DFT results

compound  space group  observed  theory  remark  heat of formation [eV per atom]
Mo2S3Se  P-3m1  -  DFT (r2SCAN)  doubtful: it includes the strain energy of another functional's geometry  -0.90
TiN  P6_3/mmc  TiN (B1, Fm-3m): formation enthalpy = -336.2 kJ/mol (298 K)  PET-MAD-S 1.6 (machine-learned potential)  -  -1.91